[PBE0-D3(BJ)//ωB97X-D3(BJ)] reaction HfHF2(g) + e⁻ → HfF2⁺(g) + H(g) + 2e⁻ (remark: not checked against measurements): thermochemical threshold Eth(0 K) = 10.56 eV
[ωB97M-V//ωB97X-D3(BJ)] gas-phase dissociative ionization e⁻ + MoMeCl5 → MoMeCl4 + Cl⁺ + 2 e⁻ (remark: not checked against measurements): thermochemical threshold Eth(0 K) = 14.07 eV
[PBE0-D3(BJ)//ωB97X-D3(BJ)] formation of the CO⁺/Co(SiCl3)(CO)3⁻ ion pair in electron collisions with free Co(SiCl3)(CO)4 molecules (remark: not checked against measurements; the double hybrid and the other functionals disagree): thermochemical threshold Eth(0 K) = 12.61 eV
[ωB97M-V//ωB97X-D3(BJ)] the gas-phase dissociative ionization e⁻ + InF2Cl → InF2 + Cl⁺ + 2 e⁻ (remark: not checked against measurements): thermochemical threshold Eth(0 K) = 16.60 eV
[r²SCAN-D4//ωB97X-D3(BJ)] gas-phase dissociative ionization e⁻ + PGMEA → CH3OCH2C(CH3)OC(O)CH3 + H⁺ + 2 e⁻, parent molecule: 1-methoxy-2-propyl acetate: thermochemical threshold Eth(0 K) = 17.50 eV
[r²SCAN-D4//ωB97X-D3(BJ)] gas-phase ion-pair formation e⁻ + Si(NH2)(OMe)2 → Si(OMe)2⁺ + NH2⁻ + e⁻ (remark: not checked against measurements): thermochemical threshold Eth(0 K) = 10.31 eV
[PBE0-D3(BJ)//ωB97X-D3(BJ)] reaction AlHBr2(g) + e⁻ → AlHBr⁺(g) + Br(g) + 2e⁻ (remark: not checked against measurements): thermochemical threshold Eth(0 K) = 11.64 eV
[CCSD(T)//ωB97X-D3(BJ)] gas-phase ion-pair formation e⁻ + AsH(iPr) → AsH⁻ + iPr⁺ + e⁻ (remark: not checked against measurements): thermochemical threshold Eth(0 K) = 8.65 eV
[ωB97M-V//ωB97X-D3(BJ)] the gas-phase dissociative ionization e⁻ + TiCp(OH)3 → Ti(OH)3 + Cp⁺ + 2 e⁻ (remark: not checked against measurements): thermochemical threshold Eth(0 K) = 11.10 eV
[PBE0-D3(BJ)//ωB97X-D3(BJ)] gas-phase dissociative electron attachment e⁻ + ZnCl(OtBu) → Zn(OtBu) + Cl⁻ (remark: not checked against measurements): thermochemical threshold Eth(0 K) = 0.92 eV
[r²SCAN-D4//ωB97X-D3(BJ)] gas-phase dissociative ionization e⁻ + AlH(iPr) → AlH + iPr⁺ + 2 e⁻ (remark: not checked against measurements): thermochemical threshold Eth(0 K) = 9.03 eV
[B2GP-PLYP-D3(BJ)//ωB97X-D3(BJ)] gas-phase dissociative electron attachment e⁻ + CrCp2 → CrCp + Cp⁻ (remark: not checked against measurements): thermochemical threshold Eth(0 K) = 2.12 eV
[PBE0-D3(BJ)//ωB97X-D3(BJ)] Cl⁻ + Mn(CO)5⁺ ion-pair channel of gas-phase MnCl(CO)5 under electron impact (remark: not checked against measurements): thermochemical threshold Eth(0 K) = 7.12 eV
[B2GP-PLYP-D3(BJ)//ωB97X-D3(BJ)] gas-phase dissociative electron attachment e⁻ + BMe(NH3) → B(NH3)⁻ (as loosely held pieces) + CH3 (remark: not checked against measurements): thermochemical threshold Eth(0 K) = -0.05 eV
[ωB97M-V//ωB97X-D3(BJ)] F⁻ formation from gas-phase SeF by electron attachment with loss of atomic Se (remark: not checked against measurements): thermochemical threshold Eth(0 K) = 0.10 eV
[B2GP-PLYP-D3(BJ)//ωB97X-D3(BJ)] the gas-phase ion-pair formation e⁻ + GaFI → GaI⁺ + F⁻ + e⁻ (remark: not checked against measurements): thermochemical threshold Eth(0 K) = 8.94 eV
[ωB97M-V//ωB97X-D3(BJ)] the gas-phase dissociative electron attachment e⁻ + TaOCl3 → TaCl3 + O⁻ (remark: not checked against measurements; a ground state's spin is unsure; spin-contaminated): thermochemical threshold Eth(0 K) = 6.44 eV
[CCSD(T)//ωB97X-D3(BJ)] formation of the AsH3⁺/YCl3⁻ ion pair in electron collisions with free YCl3(AsH3) molecules (remark: not checked against measurements): thermochemical threshold Eth(0 K) = 8.87 eV
[CCSD(T)//ωB97X-D3(BJ)] reaction MoCl(OH)(g) + e⁻ → Mo(OH)(g) + Cl⁻(g) (remark: not checked against measurements): thermochemical threshold Eth(0 K) = 0.71 eV
[ωB97M-V//ωB97X-D3(BJ)] gas-phase ion-pair formation e⁻ + ZnCl(hmds) → ZnCl⁻ + hmds⁺ (rearranged) + e⁻, hmds: bis(trimethylsilyl)amido (remark: not checked against measurements): thermochemical threshold Eth(0 K) = 7.35 eV
[B2GP-PLYP-D3(BJ)//ωB97X-D3(BJ)] gas-phase ion-pair formation e⁻ + Mo(NtBu)2H → Mo(NtBu)H⁻ + NtBu⁺ (rearranged) + e⁻ (remark: not checked against measurements; a ground state's spin is unsure; spin-contaminated): thermochemical threshold Eth(0 K) = 10.59 eV
[PBE0-D3(BJ)//ωB97X-D3(BJ)] the gas-phase ion-pair formation e⁻ + InMe3(thf) → InMe3⁻ + THF⁺ + e⁻, thf: tetrahydrofuran (remark: not checked against measurements): thermochemical threshold Eth(0 K) = 9.35 eV
[PBE0-D3(BJ)//ωB97X-D3(BJ)] ionizing electron–RuF3(OH) collision producing RuF3 + OH⁺ + 2e in the gas phase (remark: not checked against measurements; a ground state's spin is unsure): thermochemical threshold Eth(0 K) = 15.68 eV
[PBE0-D3(BJ)//ωB97X-D3(BJ)] the gas-phase dissociative ionization e⁻ + SiH(NEt2)2 → SiH(NEt2)⁺ + NEt2 + 2 e⁻ (remark: not checked against measurements): thermochemical threshold Eth(0 K) = 9.86 eV
[ωB97M-V//ωB97X-D3(BJ)] gas-phase dissociative electron attachment e⁻ + GaH2(NHMe) → GaH(NHMe) + H⁻ (remark: not checked against measurements): thermochemical threshold Eth(0 K) = 2.72 eV
[r²SCAN-D4//ωB97X-D3(BJ)] the gas-phase dissociative electron attachment e⁻ + TiCl → Ti⁻ + Cl (remark: not checked against measurements): thermochemical threshold Eth(0 K) = 4.32 eV
[B2GP-PLYP-D3(BJ)//ωB97X-D3(BJ)] gas-phase dissociative ionization e⁻ + triaz → (CH3)2CHNNN + iPr⁺ + 2 e⁻, parent molecule: the neutral radical of the 1,3-diisopropyltriazenido ligand (remark: not checked against measurements): thermochemical threshold Eth(0 K) = 7.62 eV
[r²SCAN-D4//ωB97X-D3(BJ)] the gas-phase dissociative ionization e⁻ + CHFClI → CHClI⁺ + F + 2 e⁻: thermochemical threshold Eth(0 K) = 12.45 eV
[r²SCAN-D4//ωB97X-D3(BJ)] I-loss channel forming CF2⁻ in DEA to gaseous CF2I (remark: not checked against measurements): thermochemical threshold Eth(0 K) = 0.75 eV
[CCSD(T)//ωB97X-D3(BJ)] reaction CHBr2(g) + e⁻ → CBr2(g) + H⁻(g) (remark: not checked against measurements): thermochemical threshold Eth(0 K) = 2.95 eV
[CCSD(T)//ωB97X-D3(BJ)] gas-phase dissociative electron attachment e⁻ + Al(vinyl)Cl → AlCl⁻ + C2H3 (remark: not checked against measurements): thermochemical threshold Eth(0 K) = 1.62 eV
[r²SCAN-D4//ωB97X-D3(BJ)] gas-phase dissociative electron attachment e⁻ + Ge(allyl)2 → Ge(allyl)⁻ + allyl (remark: not checked against measurements): thermochemical threshold Eth(0 K) = 1.16 eV